Computed values

We ran r2SCAN on Ni₂NbB₂ (No. 36) and found that its plasma frequency is 3.27 eV, its rms Fermi velocity is 2.82 ×10⁵ m/s, its resistivity times mean free path is 13.8 ×10⁻¹⁶ Ω m², its lowest plasma frequency is 2.48 eV, its highest plasma frequency is 4.20 eV and its resistivity times mean free path along best axis is 8.74 ×10⁻¹⁶ Ω m². When AgYBaSe₃ (No. 63) is calculated with r2SCAN+rVV10, the electrons per atom (filled shells, Ag 4d) is 9.8, the band centre from the valence band top (filled shells, Ag 4d) is -4.00 eV, the electrons per atom (filled shells, Ba 5p) is 6.0, the band centre from the valence band top (filled shells, Ba 5p) is -12.89 eV, the electrons per atom (filled shells, Y 4d) is 1.8 and the electrons per atom (filled shells, Se 4p) is 5.0. When In₃SrBa₅ (No. 193) is calculated with r2SCAN, the interband ε2 (3 eV) is 8.2 and the interband ε2 (5 eV) is 3.5. When ScFeO₂Cl₂ (No. 25) is calculated with r2SCAN+U+rVV10, the hole mass (along a) is 3.0 m_e, the hole mass (along c) is 3.5 m_e and the hole mass (along b) is 14 m_e. When SnBiSe (No. 8) is calculated with r2SCAN+rVV10, the nearest neighbours (Sn–Se) is 2.71 Å and the nearest neighbours (Bi–Bi) is 3.00 Å. When Bi₂Rh (No. 58) is calculated with r2SCAN+rVV10, the field gradient Vzz (Rh) is 4.50 ×10²¹ V/m², the field gradient's asymmetry (Rh) is 0.55, the field gradient Vzz (Bi) is -40.0 ×10²¹ V/m², the field gradient's asymmetry (Bi) is 0.37, the quadrupole coupling size (Bi) is 408 MHz and the highest NQR line (Bi) is 67.2 MHz. When MgBa₂B₂S₆ (No. 12) is calculated with r2SCAN, the distance to the next valence band is 0.06 eV. When Fe2Pt3Au (P4/mmm) is calculated with r2SCAN, the energy of formation is -0.24 eV/atom. We ran r2SCAN+rVV10 on vanadium pentafluoride (VF₅) (No. 62) and found that its density is 3.12 g/cm³. We ran r2SCAN on Nb4O5 (P42/nmc) and found that its electron mass (in the ab plane) is 2.9 m_e and its electron mass (along c) is 2.5 m_e. When Bi₂Sr₄S (No. 139) is calculated with r2SCAN+rVV10, the mean Bader charge (Sr) is 1.42 e, the mean Bader charge (Bi) is -2.05 e and the mean Bader charge (S) is -1.57 e. We ran r2SCAN+rVV10 on Bi₃AsSe₃ (No. 11) and found that its electron density of states mass is 0.81 m_e, its effective density of conduction states at 300 K is 1.8e+19 per cm³, its distance to the next conduction band is 0.00 eV, its hole mass is 0.18 m_e, its hole density of states mass is 0.34 m_e and its effective density of valence states at 300 K is 4.9e+18 per cm³. When RuMnCaAs₂ (No. 119) is calculated with r2SCAN, the mean Bader basin volume (Ca) is 14.1 Å³, the mean Bader basin volume (Mn) is 12.0 Å³, the mean Bader basin volume (Ru) is 19.4 Å³ and the mean Bader basin volume (As) is 23.7 Å³. We ran r2SCAN on Zn₅Ir₆Hf (No. 65) and found that its energy of formation is -0.41 eV/atom. When Na2Ti3O7-type lithium trititanate is calculated with r2SCAN, the bulk over shear modulus is 1.77, the longitudinal sound speed is 7.25 km/s, the transverse sound speed is 4.11 km/s, the mean sound speed is 4.57 km/s, the Debye temperature is 615 K and the minimum lattice thermal conductivity is 1.8 W/(m K). When RhCoFe₆ (No. 123) is calculated with r2SCAN, the permittivity at 633 nm (ε1) is -3.3 and the permittivity at 633 nm (ε2) is 24. When V₃CrO₈ (No. 8) is calculated with r2SCAN+U, the energy above hull is 28 meV/atom and the density is 4.06 g/cm³. When RuCrV₂ (No. 123) is calculated with r2SCAN, the field gradient Vzz (V) is -0.12 ×10²¹ V/m², the field gradient's asymmetry (V) is 0.00, the quadrupole coupling size (V) is 0.147 MHz, the highest NQR line (V) is 0.032 MHz, the field gradient Vzz (Cr) is 1.44 ×10²¹ V/m² and the field gradient's asymmetry (Cr) is 0.00. When AuCu₄Si (No. 74) is calculated with r2SCAN, the electrons per atom (filled shells, Cu 3d) is 9.7, the band centre from the Fermi level (filled shells, Cu 3d) is -3.31 eV, the electrons per atom (filled shells, Au 5d) is 9.7, the band centre from the Fermi level (filled shells, Au 5d) is -4.85 eV, the electrons per atom (filled shells, Si 3p) is 3.1 and the band centre from the Fermi level (filled shells, Si 3p) is -4.77 eV. We ran HSE06 on BiLi₂S₃ (No. 2) and found that its calculated band gap is 2.02 eV. When SrCaGe2 (Pmc21) is calculated with r2SCAN, the bulk modulus is 46 GPa. We ran r2SCAN on Co3VSe2S2 (Cmm2) and found that its field gradient Vzz (S) is -3.83 ×10²¹ V/m², its field gradient's asymmetry (S) is 0.41, its quadrupole coupling size (S) is 6.43 MHz and its highest NQR line (S) is 3.30 MHz. We ran r2SCAN on BaIn6Sn (P4/mmm) and found that its shear modulus is 12.6 GPa, its Young's modulus is 34.1 GPa, its Poisson ratio is 0.36, its density is 6.48 g/cm³, its hydrostatic bulk modulus is 40.1 GPa and its universal anisotropy index is 3.0. We ran HSE06 on cobalt(III) sulfate (Co₂(SO₄)₃) (No. 60) and found that its sizes of the largest moments within atomic spheres (Co) is 3.14 μB and its sizes of the largest moments within atomic spheres (O) is 0.10 μB.